Simulation summary

WCl₃Br in Immm, orthorhombic, neutral Cl-on-Br antisite (ClBr), 30-atom cell
functional: r²SCAN+D3(BJ)
average outward displacement of the defect's nearest neighbors: -0.013 Å
maximum host-atom displacement: 0.045 Å

Sr7H12Br2 in P-6, neutral Br vacancy (23-fold site), 63-atom cell
functional: HSE06
average outward displacement of the defect's nearest neighbors: -0.018 Å
maximum host-atom displacement: 0.044 Å

Ca₂AgIn in Fm-3m, cubic, neutral Ag-on-In antisite (AgIn), 32-atom cell
functional: r²SCAN
average outward displacement of the defect's nearest neighbors: -0.034 Å
maximum host-atom displacement: 0.051 Å

Sc₄BiSe₂ in P2₁/m, monoclinic, neutral vacant Bi site (VBi), 28-atom cell
functional: r²SCAN
average outward displacement of the defect's nearest neighbors: -0.222 Å
maximum host-atom displacement: 0.652 Å

Ta₅NbN₃ in R3, rhombohedral, neutral vacant N site (VN), 36-atom cell
functional: r²SCAN
average outward displacement of the defect's nearest neighbors: -0.015 Å
maximum host-atom displacement: 0.045 Å

In₂AlAsSb₂ in Pm, monoclinic, neutral vacant In site (VIn) (site 2 of 4), 24-atom cell
functional: r²SCAN
average outward displacement of the defect's nearest neighbors: -0.289 Å
maximum host-atom displacement: 0.572 Å

ordered Rb₀.₅K₁.₅CdSn in Pm, monoclinic, neutral Cd-on-K antisite (CdK) (site 2 of 3), 32-atom cell
functional: r²SCAN
average outward displacement of the defect's nearest neighbors: -0.119 Å
maximum host-atom displacement: 0.544 Å

ordered In₀.₅Ga₀.₅P₀.₇₅As₀.₂₅ in Pm, monoclinic, neutral P-on-As antisite (PAs) (next to 1 Ga and 3 In), 32-atom cell
functional: HSE06
average outward displacement of the defect's nearest neighbors: -0.053 Å
maximum host-atom displacement: 0.073 Å